Computed values

With r2SCAN+D3(BJ)-ATM+SOC, we obtain for a 2D slab of ordered WS₁.₅Te₀.₅ (space group P2/m) (3L) an energy of cleavage of 0.35 J/m^2.

With rVV10, we obtain for a 2D slab of Br₄InOTa (space group C2) (1-layer slab) an energy of cleavage of 0.30 J/m^2.

Calculations on a 2D slab of CF₂Sc₂ (space group P3̄m1) (4L) with HSE06+D3 yield an energy of cleavage of 0.38 J/m^2.

With r2SCAN+D3(BJ), we obtain for a 2D slab of I₂S₂Zr (space group C2/m) (2L) an energy of cleavage of 0.21 J/m^2.

With r2SCAN+D3(BJ)-ATM, we obtain for a sheet of Hf2Zr3Se10 (space group C2/m) (2 layers) an energy of cleavage of 0.31 J/m^2.

Calculations on a sheet of HfSSe (space group C2/c) (2 layers) with r2SCAN+D3(BJ) yield an energy of cleavage of 0.35 J/m^2.

With rVV10, we obtain for a 2D slab of I₂OTh (space group R3m) (2L) an energy of cleavage of 0.34 J/m^2.

With HSE06+D3, we obtain for a sheet of Hf2Zr2TiSe10 (space group Cm) (2 layers) an energy of cleavage of 0.26 J/m^2.